Computed values

1. Hf5Si3 (P63/mcm), neutral Hf vacancy (15-fold site), 32-atom cell, Si-rich: DFT (PBE) ΔE_f 2.4 eV
2. ordered Ge0.25Si0.75O2 (C2), Va_Si× (site 2 of 2), 24-atom cell, from the pure elements: DFT (PBEsol) ΔE_f 15.4 eV
3. In7PAs6 (R3), Va_In× (site 1 of 3), 28-atom cell, from the pure elements: r2SCAN meta-GGA ΔE_f 4.2 eV
4. α-GeTe, Va_Te×, under +1% of biaxial strain in the (0001) plane, 32-atom cell, Te-rich: LAK (remark: doubtful: it includes the strain energy of another functional's geometry) ΔE_f 1.2 eV
5. ordered Ta0.5Nb0.5Al3 (Cmmm), Ta_Al× (site 2 of 3), 32-atom cell, from the pure elements: DFT (PBEsol) ΔE_f 1.7 eV
6. ordered GaP0.5As0.5 (F-43m), P_Ga× (next to 2 As and 2 P), 32-atom cell, from the pure elements: SevenNet-l3i5 (machine-learned potential) ΔE_f 1.8 eV
7. MoW2 (P-3m1), Mo_W×, 27-atom cell, Mo-rich: vdW-DF-C09 (remark: doubtful: it includes the strain energy of another functional's geometry) ΔE_f 0.0 eV
8. Y2Al3N5 (R-3m), neutral Al vacancy (site 1 of 2), 40-atom cell, from the pure elements: DFT (PBEsol) ΔE_f 8.1 eV